Task: estimate the G0W0@ωB97X-D3(BJ)//ωB97X-D3(BJ) result for gaseous GeF4(PMe3) (name: tetrafluoro(trimethylphosphine)germanium).
Answer: BE of occupied level 13 (levels counted from the highest, degeneracies grouped) 19.9 eV

Task: estimate the r2SCAN result for one additional O atom incorporated in an amorphous TiB2 matrix (mean over cells, without zero-point energy) (remark: not checked against measurements; the glass itself settled at a site, which makes this unsure; the glass itself settled at a saddle, which makes this unsure; a most stable site has a host atom moved to another place, and a lower one may have been missed; an unconverged hop may be higher; a lower path may have been missed; for H in metallic glasses such barriers are mostly above the measured ones; a learned potential made the glass).
Answer: activation energy of the diffusion coefficient 3.67 eV

Task: estimate the r2SCAN result for vacancy-assisted diffusion of substitutional N on C sites in cubic diamond (C) (path: the lowest for long-range travel, charge -1) (remark: a change of spin could lower the barrier; a rival form or path lies close; this method missed its lab check).
Answer: migration volume ΔV_m = ∂E_m/∂P 0.5 Å³, lowest slope of migration energy vs. tensile biaxial strain in the (001) plane among hop orientations -193 meV/%, biaxial strain sensitivity of the activation energy for migration, (001) plane, tension positive, signed maximum over orientations 60 meV/%, lower limit over orientations of the slope of hopping barrier versus tensile strain, uniaxial loading along [110] -349 meV/% and max. dE_m/dε over orientations (uniaxial stress ∥ [110], tensile ε > 0) 158 meV/%

Q: What does LC-ωPBE-D3(BJ)/SMD//B3LYP-D4 give for cleavage of the SiH2-Si back bond (the Si-Si bond) by aqueous HF2⁻ and NH4⁺ on an edge of a ten-atom Si cluster capped with H, representing a Si(100) face (3 further explicit waters, etchant at 1 mol/L, its parts already together, associative path) (remark: this method missed its lab check; no saddle was found, so a constrained structure stands in for it)?
A: The G_rel of the second TS (Si–Si bond rupture, 25 °C, zero at the isolated reactants) is 128.9 kJ/mol.

Task: estimate the r2SCAN+rVV10 result for the band of the antisymmetric C-H stretch of CH2 bonded to C and Zn (mixed with the antisymmetric C-H stretch of CH3 bonded to C; one mode per cell) at the reacting site after the step O-SiMe3* + ZnEt2 → O-ZnEt* + SiMe3Et (earlier: SiMe3(NMe2) binds at O-H and loses NMe2 as HNMe2) on hydroxylated α-Al2O3(0001) surface with 15.3 bridging OH groups per nm² (1.4 nm² cell) (remark: such values missed their lab check in r2SCAN+rVV10; the product may have lower forms).
Answer: harmonic frequency ω 3056 cm⁻¹, anharmonic vibrational frequency in the Morse approximation 2924 cm⁻¹ and vibrational wavenumber in the harmonic approximation with hydrogen exchanged for deuterium 2261 cm⁻¹

Task: estimate the LAK ΔSCF on r2SCAN geometries result for an O atom (neighbours Zn at 1.92 Å (which has 5 O), In at 2.08 Å (5 O), In at 2.33 Å (6 O), In at 2.34 Å (3 O); 3.54 Å from the defect) at an O vacancy with one H 2.1 Å away (charge -1; as H on metal; the missing O was bonded to 3 In and 1 Zn; the metals nearest to the vacant site are In at 1.6 Å, In at 1.8 Å, Zn at 2.4 Å, In at 2.8 Å and In at 3.5 Å) in amorphous In-Ga-Zn-O (In:Ga:Zn = 10:1:1) (remark: not checked against measurements; a learned potential made the glass; it may ionize in a larger cell; metals trap two of the electrons, and in HSE06 such forms are almost never as stable as charge +1; without the cell's charged background, about 0.2 eV higher per unit of positive charge).
Answer: O 1s core-level binding energy shift relative to the O average in the defect-free film -0.44 eV

Task: estimate the harmonic transition-state theory on RPBE//rev-vdW-DF2 result for the surface reaction NH3(ads) + Br(ads) → NH2(ads) + HBr(ads) on Si-terminated HfSi(210) (lattice parameters b < c < a) (remark: a lower path, on which other bonds change too, may exist).
Answer: log10(k_f/s⁻¹) at 200 °C, per site at unit coverages -11.1, log10(k_f/s⁻¹) at 300 °C, per site at unit coverages -6.9, log10(k_f/s⁻¹) at 400 °C, per site at unit coverages -4.1 and log10 of the reverse rate constant in s⁻¹ at 300 °C, per site at unit coverages 9.3

Task: estimate the PBEsol on r2SCAN geometries result for the recoil ejection of H2O from the surface of α-quartz SiO2(0001) with 9.7 geminal silanols per nm² after addition of 1.4 HF per nm² (kick along the outward normal to the group H2O as a whole, which has no covalent bonds to the surface and whose H is outermost, 1.44 nm² cell at 0 K) (remark: not checked against measurements).
Answer: frozen-geometry removal energy E_rem of neutral H2O 0.75 eV

Task: estimate the BEEF-vdW on rev-vdW-DF2 geometries result for an ordered monolayer of the thiol C6H6S (R-SH → RS* + ½ H2, R = phenyl) on uncovered β-Mo2N (001) surface (3.69 molecules per nm², 2 per cell) (remark: not checked against measurements; r2SCAN+rVV10's magnetism here may be an artefact; the uncoated surface has a lower, rebuilt form; a ring has leant over, and binds through its carbons).
Answer: per-molecule reaction energy ΔE_r (from the uncoated surface and gaseous reactant, ΔE_r < 0 favorable) -1.77 eV

Q: What does r2SCAN+rVV10 give for a gain peak (mostly the O-H stretch of weakly hydrogen-bonded OH bonded to two Hf) in the infrared difference spectrum (after less before, reacting groups only, field normal to the surface, 20 cm-1 line width) of the step O-H* + MoO2Cl2 → O-MoO2Cl* + HCl on hydroxylated monoclinic HfO2(001) slab carrying 7.6 bridging OH groups per square nanometer (1.1 nm² cell) (remark: not checked against measurements; the product may have lower forms)?
A: The IR intensity gained per cell (single-line equivalent at equal height) is 36 km/mol.

Task: estimate the PW6B95-D3(BJ)//ωB97X-D3(BJ) result for RhH2Cl + BH3 → RhH3 + BH2Cl (gas-phase ligand exchange) (remark: not checked against measurements).
Answer: enthalpy change of the reaction at 298 K -62.2 kJ/mol

Task: estimate the r2SCAN on HSE06 geometries result for C on N's site next to Si on N's site in β-Si3N4 in P63/m (charge -1, spin 1/2, on the N site with 3 Si at a mean 1.73 Å and the N site with 3 Si at a mean 1.73 Å, about C1 symmetry, nucleus: Si with 3 N at 1.73 to 1.76 Å and 1 Si at 2.11 Å, with the most spin) (remark: this charge is never the stable one).
Answer: local spin population from Voronoi analysis 0.199 electrons

Q: What does r2SCAN give for ZnO:Li,Ga (16.7 and 16.7 cat%, respectively), layered hexagonal structure with the layers fixed flat (stress-free, one quasi-random Zn32Li8Ga8O48 cell) (remark: not checked against measurements)?
A: The ΔE vs. wurtzite (B4) is 82.1 meV per formula unit.

Q: What does r2SCAN on HSE06 geometries give for W on Ga's site in β-Ga2O3 in C2/m (charge 0, spin 3/2, on the Ga site with 6 O at a mean 2.00 Å, about Cs symmetry, nucleus: Ga with 6 O at 1.92 to 2.08 Å, 3.1 Å from the atom with the most spin, mean of 2 alike) (remark: the isotropic part lacks core polarization; in a test radical the isotropic part was over 25% off the all-electron value)?
A: The isotropic hf interaction constant a of ⁶⁹Ga is 94.9 MHz and the axial hyperfine coupling constant b of ⁶⁹Ga (with A∥ = a + 2b) is 0.83 MHz.

Q: What does rev-vdW-DF2 give for the reaction AlCl3* → AlCl2* + Cl* on Al-terminated θ-CuAl2(001) precovered with 1.1 iPr-amd per nm² (1.83 nm² cell, iPr-amd: N,N'-diisopropylacetamidinate) (remark: this method missed its lab check on clean surfaces' barriers; the clean surface's cell may differ in width)?
A: The transition-state energy relative to that on the clean surface, both referenced to the gas phase is -0.20 eV.

Task: estimate the r2SCAN on HSE06 geometries result for a vacancy–Zr defect pair (V_O–Zr_La) in hexagonal La2O3 (charge 0, spin 1/2, on the O site with 4 La at a mean 2.39 Å, about Cs symmetry, nucleus: La with 6 O at 2.37 to 2.78 Å, 3.51 Å from the atom with the most spin, mean of 2 alike) (remark: this charge is never the stable one).
Answer: local spin population from Voronoi analysis 0.125 electrons

Task: estimate the HSE06 on r2SCAN geometries result for an O atom (bonded to 2 Ga and 1 Zn; 3.53 Å from the defect) at interstitial H (charge +1; as a hydroxyl; nearest metals Ga at 2.4 Å, Zn at 2.6 Å, Zn at 2.6 Å, Ga at 2.6 Å and Zn at 2.7 Å) in amorphous gallium zinc oxide with an atomic Ga:Zn ratio of 1:1 (remark: such values missed their lab check; a learned potential made the glass).
Answer: NQCC C_Q for ¹⁷O 4.97 MHz

Q: What does r2SCAN with semicore states give for a Ga atom (bonded to 5 O at 1.89 to 2.15 Å) in amorphous indium gallium oxide with an atomic In:Ga ratio of 1:1 (defect-free, quenched sample 8) (remark: such values missed their lab check; a learned potential made the glass; the sign means little, as η is near 1)?
A: The nuclear quadrupole coupling constant C_Q of ⁷¹Ga is 16.9 MHz.

Task: estimate the HSE06 result for a near-interface H_i at the GaN(0001)/HfO2 interface (0.1 Å into the GaN from interface 2, the N face, (000-1), of GaN against HfO2, bonded to 1 N at charge +1, bonded to 3 Hf at charge -1) (remark: one site in one model; includes a wider rearrangement of the stack; not converged with the cell's size; this method missed its lab check).
Answer: +1/-1 CTL relative to the GaN VBM 2.43 eV, energy from the +1/-1 defect transition level up to the GaN CBM 0.78 eV, defect level (+1/-1) above E_V of a-HfO2 3.12 eV and trap depth below the conduction band of amorphous HfO2, +1/-1 transition 2.44 eV

Task: estimate the r2SCAN result for Be on Ga's site next to a vacancy of As in CuAu-I ordered InGaAs2 in P-4m2 (an ordered alloy, in its lowest form at each charge) (remark: one charge would lose its carrier to a band; not checked against measurements).
Answer: transition level (2+/0) above E_v -0.21 eV, shift per unit pressure of the (+2/0) defect level measured from the valence band edge, E_T − E_V -108 meV/GPa and d[E_C − ε(+2/0)]/dP 204 meV/GPa

Task: estimate the HISS result for a Co-on-Hf substitution in hafnon (HfSiO4) (net spin 6 μB at charge +1 and 5 μB at charge 0) (remark: the same atoms are lower as another defect; the spin is unsure; such values missed their lab check).
Answer: effective harmonic phonon energy of the q = +1 potential energy curve in the +1/0 configuration coordinate diagram 31 meV, lattice relaxation energy in charge state 0, starting from the relaxed structure of charge state +1 1.55 eV, S_HR in charge state 0, from the geometry of charge state +1 39, effective harmonic phonon energy of the q = 0 potential energy curve in the +1/0 configuration coordinate diagram 34 meV and emission FWHM at 0 K for electron capture in charge state +1 0.59 eV

Q: What does r2SCAN give for an O atom (bonded to 1 In and 3 Zn; 3.38 Å from the defect) at an O vacancy holding one H (charge -1; as H on metal; the missing O was bonded to 2 In and 2 Zn; nearest metals Zn at 1.7 Å, In at 1.8 Å, Zn at 2.0 Å, In at 2.4 Å and In at 3.5 Å) in amorphous In-Ga-Zn oxide (In:Ga:Zn = 2:1:3) (remark: such values missed their lab check; a learned potential made the glass; it may ionize in a larger cell; metals trap two of the electrons, and in HSE06 such forms are almost never as stable as charge +1; the sign means little, as η is near 1)?
A: The NQCC C_Q for ¹⁷O is -2.73 MHz and the η_Q is 0.98.

Task: estimate the RPBE ΔSCF on r2SCAN+rVV10 geometries result for an F atom (bonded to C, and to Ti of the surface) of intact adsorbed CH3F on bare C54-TiSi2(001) (coverage 0.64 per nm²) (remark: not checked against measurements; the thin slab distorts; the surface is metastable, as it has a lower form).
Answer: F 1s binding energy shift relative to F bonded to C in gas-phase CH3F (work function of the adsorbate-free surface added) -1.59 eV

Task: estimate the PBEsol ΔSCF on r2SCAN+rVV10 geometries result for a surface Zn atom (bonded to 3 O, and to N of the adsorbate; 1.1 Å below the adsorbate-free surface's top heavy atom) beside the adsorbed product of the step O-H* + Ga(NMe2)3 → O-Ga(NMe2)2* + HNMe2 on hydroxyl-covered wurtzite-type ZnO(0001) bearing 5.6 bridge-bonded OH groups per square nanometer (coverage 0.92 per nm²) (remark: its lab check passed, but had no case like this; the slab has an unscreened polarization field; the slab's own field lowers the top's lines by roughly 0.2 eV against the substrate's; its calibration, in a metal, may not carry over; the product may have lower forms; less sure, as electrons probably drifted into a level that the hole pulls down).
Answer: Zn 2p3/2 binding energy (referenced to the vacuum level of the adsorbate-free surface, calibrated to one measured line) 1024.27 eV

Q: What does HSE06 give for Cl on O's site in amorphous In-Ga-Zn oxide (In:Ga:Zn = 1:2:1) (at an O site originally bonded to Zn at 1.99 Å, In at 2.16 Å, Ga at 2.18 Å, In at 2.23 Å) (remark: a learned potential made the glass; not checked against measurements; one site in one model; may include the glass's own relaxation)?
A: The Fermi level, counted upwards from the conduction band minimum, at which the ion takes two electrons and parts into a neutral O vacancy and a distant ion (charge +1) is -0.11 eV.

Task: estimate the HSE06 result for a Tc-on-Si substitution in zinc-blende SiGe in F-43m, No. 216 (an ordered alloy, charge 0, spin 1/2, about D2d symmetry, nucleus: Ge with 4 Si at 2.40 to 2.41 Å, 6.06 Å from the atom with the most spin, mean of 8 alike) (remark: the isotropic part lacks core polarization).
Answer: ⁷³Ge Fermi contact hyperfine interaction 0.45 MHz and anisotropic ⁷³Ge hyperfine coupling constant b (A∥ = a + 2b) 0.15 MHz

Task: estimate the r2SCAN+rVV10 result for wurtzite Al0.75Sc0.25N with Si on 6.25% of the cation sites and compensating vacancies on 2.08% of the cation sites ((0001) film at 0% biaxial strain, one quasi-random Al32Sc12Si3N48 cell, lowest unconstrained path found for polarization reversal in 48 formula units).
Answer: volume per cation site (TS) 22.33 Å³, c/a ratio at the transition state 1.556 and theoretical E_gap (at the transition state) 3.09 eV

Task: estimate the RPBE result for a substitutional Ga impurity in α-Fe (remark: this method missed its lab check).
Answer: relaxation volume ΔV_rel 5.1 Å³, slope of the defect formation energy versus biaxial strain in the (110) plane (tensile positive) -63 meV/% and strain coefficient of the formation energy for uniaxial stress along [100], tension positive -17 meV/%

Task: estimate the r2SCAN result for Ag on Y's site in rhombohedral YOF in R-3m (remark: a lower state may be missing; the spin is unsure).
Answer: number of unpaired electrons in the -4 charge state 0.0

Q: What does r2SCAN give for an intact O2 molecule in the interstitial space of amorphous In–Ga–Zn oxide (In/Ga/Zn = 1/4/1) (mean over sites beside voids) (remark: a learned potential made the glass; not checked against measurements, and a related check on crystals missed)?
A: The effective correlation energy U is 0.05 eV.

Q: What does PBEsol ΔSCF on HSE06 geometries give for an O atom (bonded to 1 Al at 1.74 Å and 2 Hf at 2.09 to 2.32 Å; 2.6 Å from the defect's centre; 1.0 Å into the amorphous HfO2 from the interface) at an O vacancy with added H (charge -1; 0.3 Å into the amorphous HfO2 from the interface) in a stack of all-amorphous HfO2-on-Al2O3 stack (remark: atoms' shifts narrowly missed their lab check; one small model of the interface; includes a wider rearrangement of the stack)?
A: The O 1s core-level shift with respect to the mean binding energy in the interior of a-HfO2 without the defect is 0.11 eV, the initial-state term of the O 1s XPS chemical shift, measured from the mean peak position within the amorphous HfO2 layer of the model without the defect is -0.21 eV and the O 1s binding energy shift arising from final-state effects, relative to the average line inside the amorphous HfO2 in the absence of the defect is 0.32 eV.

Q: What does HSE06+D3(BJ) give for an O vacancy near the interface of amorphous Al2O3 on monolayer WSe2 (4.9 Å into the amorphous Al2O3 from interface 2, at a site bonded to 3 Al) (remark: one site in one model; a metastable level; this method missed its lab check)?
A: The defect level (+1/0) above the valence band edge of monolayer WSe2 is 0.59 eV, the (+1/0) transition level below the conduction band minimum of monolayer WSe2 is 1.16 eV, the defect level (+1/0) above E_V of a-Al2O3 is 2.89 eV and the trap depth below the conduction band of amorphous Al2O3, +1/0 transition is 2.55 eV.